Si2Ge3C (space group Imm2)
functional: DFT-LDA
mean atomic volume: 17 Å³/atom

Li2PbGeTe2SSe (space group Cm)
functional: MACE-MPA-0 (machine-learned potential)
mean atomic volume: 28 Å³/atom

Sn3Si2Ge (space group Imm2), -1.5% isotropic strain within the (001) plane
functional: DFT-LDA
mean atomic volume: 26 Å³/atom

tungstyl chloride (space group Cmcm)
functional: SCAN+rVV10
mean atomic volume: 20 Å³/atom